compound & symmetry & theory & result \\
\hline
Mn6FeZnN2 & P4/mmm, tetragonal & DFT (r2SCAN) & highest spin moment in any atom-centred sphere 3.91 μB \\
CaNiP4O12 & C2/c & r2SCAN+U & highest spin moment in any atom-centred sphere 1.75 μB; avg. spin splitting (VBM − 1 eV to VBM) 0.022 eV; mean spin splitting ⟨ΔE_s⟩ of the empty bands (lowest 1 eV) 0.004 eV; energy difference E_non-AM − E_AM between the most stable non-altermagnetic and altermagnetic orders 0.0 meV per magnetic atom \\
Cr2RuN & R3m, rhombohedral & DFT (r2SCAN) & highest spin moment in any atom-centred sphere 2.08 μB \\
K2RuCl4F2 & C2/m & DFT (r2SCAN) & highest spin moment in any atom-centred sphere 1.13 μB \\
ZrMn12 & C2 & DFT (r2SCAN) & highest spin moment in any atom-centred sphere 3.71 μB; avg. spin splitting (VBM − 1 eV to VBM) 0.058 eV; mean spin splitting ⟨ΔE_s⟩ of the empty bands (lowest 1 eV) 0.034 eV; maximum spin polarisation of the current 8 % \\
MnCoSn & Pmmn, orthorhombic & DFT (r2SCAN) & highest spin moment in any atom-centred sphere 3.67 μB; energy difference E_non-AM − E_AM between the most stable non-altermagnetic and altermagnetic orders -100 meV per magnetic atom \\
AgCu2F8 & P2_1/c, monoclinic & DFT (r2SCAN) & highest spin moment in any atom-centred sphere 0.53 μB; energy difference E_non-AM − E_AM between the most stable non-altermagnetic and altermagnetic orders -1.0 meV per magnetic atom \\
Ca3Fe2O5Br2 & I4/mmm, tetragonal & r2SCAN+U+rVV10 & highest spin moment in any atom-centred sphere 3.76 μB \\
Li5Cr2V3O10 & P-1 & r2SCAN+U & highest spin moment in any atom-centred sphere 2.34 μB \\
SrMnRhGe2 & I-4m2, tetragonal & DFT (r2SCAN) & highest spin moment in any atom-centred sphere 3.50 μB \\
LaCrAs2 & R-3m, rhombohedral & DFT (r2SCAN) & highest spin moment in any atom-centred sphere 3.12 μB \\
FeSe2F2 & Cmmm, orthorhombic & r2SCAN+rVV10 & highest spin moment in any atom-centred sphere 3.46 μB; avg. spin splitting (VBM − 1 eV to VBM) 0.041 eV; mean spin splitting ⟨ΔE_s⟩ of the empty bands (lowest 1 eV) 0.018 eV; maximum spin polarisation of the current 6 %; energy difference E_non-AM − E_AM between the most stable non-altermagnetic and altermagnetic orders 6.6 meV per magnetic atom \\